First-principles data

[PBE0-D3(BJ)//ωB97X-D3(BJ)] the gas-phase protolysis MoH2(EtCp)2 + CH3OH → MoH2(CH3O)(EtCp) + EtCpH, EtCpH: 1-ethylcyclopentadiene (remark: the same calculation in ωB97M-V missed its lab check on transition metals' reaction enthalpies): reaction enthalpy at 298 K = 149.3 kJ/mol
[ωB97M-V//ωB97X-D3(BJ)] protonolysis reaction ScClF2(g) + HF(g) → ScF3(g) + HCl(g) (remark: this method missed its lab check on transition metals' reaction enthalpies): reaction enthalpy at 298 K = -16.9 kJ/mol, Gibbs energy of reaction at 100 °C and 1 bar = -14.4 kJ/mol, Gibbs energy of reaction at 200 °C and 1 bar = -13.8 kJ/mol, Gibbs energy of reaction at 300 °C and 1 bar = -13.2 kJ/mol, Gibbs energy of reaction at 400 °C and 1 bar = -12.6 kJ/mol
[PBE0-D3(BJ)//ωB97X-D3(BJ)] protonolysis reaction BCl2OH(g) + H2O(g) → BCl(OH)2(g) + HCl(g): reaction enthalpy at 298 K = -47.8 kJ/mol
[ωB97M-V//ωB97X-D3(BJ)] the gas-phase abstraction TaH3Cp2 + O → TaH2Cp2 + OH (remark: this method missed its lab check on transition metals' reaction enthalpies; strong spin-orbit coupling is left out): reaction enthalpy at 298 K = -170.7 kJ/mol, Gibbs energy of reaction at 100 °C and 1 bar = -181.9 kJ/mol, Gibbs energy of reaction at 200 °C and 1 bar = -184.9 kJ/mol, Gibbs energy of reaction at 300 °C and 1 bar = -187.9 kJ/mol, Gibbs energy of reaction at 400 °C and 1 bar = -190.8 kJ/mol
[CCSD(T)//ωB97X-D3(BJ)] the gas-phase oxidative addition RhCp(CO) + PH3 → RhH(PH2)Cp(CO) (remark: the same calculation in ωB97M-V missed its lab check on transition metals' reaction enthalpies): reaction enthalpy at 298 K = -179.4 kJ/mol
[CCSD(T)//ωB97X-D3(BJ)] WCl5 + Al(C2H5)3 → W(C2H5)Cl4 + Al(C2H5)2Cl (gas-phase ligand exchange) (remark: not checked against measurements; strong spin-orbit coupling is left out): reaction enthalpy at 298 K = -103.2 kJ/mol
[PBE0-D3(BJ)//ωB97X-D3(BJ)] formation of MoOCl3 and GeH3Cl from MoOCl4 and GeH3 via gas-phase abstraction (remark: the same calculation in ωB97M-V missed its lab check on transition metals' reaction enthalpies): reaction enthalpy at 298 K = -203.6 kJ/mol
[ωB97M-V//ωB97X-D3(BJ)] the gas-phase protolysis Rh(CH2CHCH2)3 + CH3C(O)OH → Rh(CH2CHCH2)2(CH3C(O)O) + CH3CHCH2 (remark: this method missed its lab check on transition metals' reaction enthalpies): reaction enthalpy at 298 K = -43.1 kJ/mol, Gibbs energy of reaction at 100 °C and 1 bar = -45.7 kJ/mol, Gibbs energy of reaction at 200 °C and 1 bar = -45.8 kJ/mol, Gibbs energy of reaction at 300 °C and 1 bar = -45.8 kJ/mol, Gibbs energy of reaction at 400 °C and 1 bar = -45.6 kJ/mol
[r2SCAN-D4//ωB97X-D3(BJ)] protonolysis reaction Al(CH3)2(OH)(g) + H2O(g) → Al(CH3)(OH)2(g) + CH4(g): reaction enthalpy at 298 K = -144.8 kJ/mol
[PW6B95-D3(BJ)//ωB97X-D3(BJ)] SiBr4 + BCl3 → SiBr3Cl + BBrCl2 (gas-phase ligand exchange) (remark: not checked against measurements): reaction enthalpy at 298 K = 6.9 kJ/mol
[CCSD(T)//ωB97X-D3(BJ)] Sn(CH3)4 + GeH4 → SnH(CH3)3 + GeH3CH3 (gas-phase ligand exchange) (remark: not checked against measurements): reaction enthalpy at 298 K = 0.3 kJ/mol
[r2SCAN-D4//ωB97X-D3(BJ)] ZrHCl3 + SiH4 → ZrH2Cl2 + SiH3Cl (gas-phase ligand exchange) (remark: not checked against measurements): reaction enthalpy at 298 K = 131.8 kJ/mol
[r2SCAN-D4//ωB97X-D3(BJ)] gas-phase ligand exchange Cu(dmap)2 + AlCl3 → Cu(dmap)Cl + Al(dmap)Cl2, dmap: 1-dimethylamino-2-propoxide (remark: not checked against measurements): reaction enthalpy at 298 K = -118.7 kJ/mol
[r2SCAN-D4//ωB97X-D3(BJ)] BBr3 + AlI3 → BBr2I + AlBrI2 (gas-phase ligand exchange) (remark: not checked against measurements): reaction enthalpy at 298 K = 5.7 kJ/mol
[CCSD(T)//ωB97X-D3(BJ)] Ti(CH3)Cl3 + SiCl4 → TiCl4 + SiCl3CH3 (gas-phase ligand exchange) (remark: not checked against measurements): reaction enthalpy at 298 K = -87.3 kJ/mol
[PW6B95-D3(BJ)//ωB97X-D3(BJ)] protonolysis reaction Sn(CH3)(OH)3(g) + H2O(g) → Sn(OH)4(g) + CH4(g): reaction enthalpy at 298 K = -28.2 kJ/mol